First-principles data

At the r2SCAN shifted to the HSE06 gap level, MgV2O6 (space group P2_1) shows a refractive index along the b axis at 589 nm of 2.29, a refractive index n in the crystallographic c direction at λ = 589 nm of 2.33 and a RI at 589 nm (along a) of 2.67.

According to r2SCAN+rVV10, Tl3LaPu2S6 (space group C2/m) has an average volume per atom of 28 Å³/atom.

According to r2SCAN shifted to the HSE06 gap, NaSiON (space group Pca2_1) has an energy at which direct absorption first reaches 1 per micrometre of 6.69 eV, a computed excess of the optical onset over the energy gap of 1.05 eV, an energy at which direct absorption first reaches 10 per micrometre of 7.38 eV, an α_dir(589 nm) of 0.00 per μm and an ideal solar conversion efficiency of a 0.5 micron thick PV cell without phonon-assisted absorption of 0.0 %.

According to r2SCAN, TbRh4B4 (space group P4_2/nmc) has a ħω_p (intraband, unscreened) of 3.71 eV, a minimum unscreened plasma energy over polarizations of 3.07 eV, a LSPR quality factor −ε′/ε″ (λ = 633 nm) of 0.01, an opaque-surface solar absorptance α_sol of 43 %, a light transmittance τ_v of a 10 nm layer of 24 % and an average interband dielectric loss factor ε″ over the 800–2500 nm band of 32.

At the r2SCAN level, ScZnIn (space group P6_3mc) shows an optical dielectric constant (real part, 633 nm) of -1.1 and an imaginary dielectric function ε_2(633 nm) of 19.

At the r2SCAN+rVV10 level, K3NpSb2Te6 (space group C2/m) shows an electron DOS mass m_de of 1.2 m_e, a conduction band effective density of states N_c at 300 K of 3.2e+19 cm⁻³, an energy of the next same-spin conduction band above the lowest conduction band of 0.11 eV, a hole effective mass m_h* of 38 m_e, a m_dh* of 12 m_e and an effective density of states in the valence band at 300 K of 1e+21 cm⁻³.

According to r2SCAN+rVV10, K3Pr2SmSe6 (space group C2/m) has an electron effective mass m* of 0.53 m_e.

At the r2SCAN+rVV10 level, Cs3PaPu3Se8 (space group R-3m) shows a B/G of 1.76, a longitudinal sound velocity of 2.98 km/s, a v_t of 1.70 km/s, a v_m of 1.89 km/s, a θ_D of 171 K and a lower limit of lattice thermal conductivity of 0.33 W/m-K.

According to r2SCAN+rVV10, Y2C electride (space group R-3m) has a number of electrons outside the atoms per formula unit of 0.27.

At the r2SCAN level, Mo2Rh2Pt5 (space group C2/m) shows an elastic stiffness constant C46 of 7.9 GPa.

According to r2SCAN+rVV10, Na2TlNpCl6 (space group R3) has an abs(m_spin) on Np (SOC) of 3.56 Bohr magnetons and a net μ_spin (SOC) of 3.88 μB per formula unit.

According to r2SCAN, YPt7Si2 (space group I4/mmm) has a plasma energy of 4.39 eV, a Fermi velocity v_F (rms) of 6.70 ×10⁵ m/s, a resistivity–mean free path product (ρλ) of 18.4 ×10⁻¹⁶ Ω m², a minimum plasma frequency of 3.81 eV, a max. plasma freq. of 4.65 eV and a ρ_0λ along the best axis of 16.6 ×10⁻¹⁶ Ω m².

At the r2SCAN level, MgPdZn11 (space group C2/m) shows an interband part of Im ε(ω) at a photon energy of 3 eV of 12 and an interband part of Im ε(ω) at a photon energy of 5 eV of 3.3.

At the r2SCAN level, Ba2Pt2In (space group Immm) shows a C_abs/V of a small sphere in water (400–700 nm) of 21 μm²/μm³ and a C_abs/V of a small sphere in water (700–1350 nm) of 7.2 μm²/μm³.

According to r2SCAN, CuScF5 (space group C2/c) has a shear modulus of 37.4 GPa, an elastic modulus of 98.8 GPa, a Poisson's ratio of 0.32, a ρ_calc of 3.76 g/cm^3, a bulk modulus (K) of 88.1 GPa and an A^U of 3.5.

At the HSE06 level, MnNbSe4 (space group C2/m) shows a computed band gap E_g of 0.0 eV.

At the r2SCAN level, TiTaNi (space group Fddd) shows a formation enthalpy of -0.3 eV per atom.

At the r2SCAN level, Sc4CSe3 (space group Cmmm) shows a shear modulus of 67.6 GPa, an elastic modulus of 165 GPa, a Poisson's ratio of 0.22, a ρ_calc of 4.82 g/cm^3, a bulk modulus (K) of 99.1 GPa and an A^U of 0.16.

At the r2SCAN+rVV10 level, Rb2NaNpCl6 (space group P2_1/c) shows an abs(m_spin) on Np (SOC) of 3.55 Bohr magnetons and a net μ_spin (SOC) of 3.88 μB per formula unit.

According to r2SCAN, rhombohedral Cr2S3 (space group R-3) has an average Bader charge of Cr of 1.41 e and an average Bader charge of S of -0.94 e.

At the r2SCAN+rVV10 level, rock salt EuS shows a plasma energy of 1.19 eV, a Fermi velocity v_F (rms) of 1.97 ×10⁵ m/s, a resistivity–mean free path product (ρλ) of 78.0 ×10⁻¹⁶ Ω m² and a spin polarization P of the electric current of 45 %.

At the r2SCAN level, SrPt5Al2 (space group Immm) shows an average volume per atom of 18 Å³/atom.

At the r2SCAN level, TaRh2Zn (space group I4/mmm) shows a ħω_p (intraband, unscreened) of 4.26 eV, a minimum unscreened plasma energy over polarizations of 2.27 eV, a lowest plasmon excitation energy of 15.93 eV, an opaque-surface solar absorptance α_sol of 48 %, a light transmittance τ_v of a 10 nm layer of 28 % and a width of the photon-energy range with hyperbolic dispersion of 0.15 eV.

According to r2SCAN, Y2FeSi4 (space group Amm2) has a formation enthalpy of -0.6 eV per atom.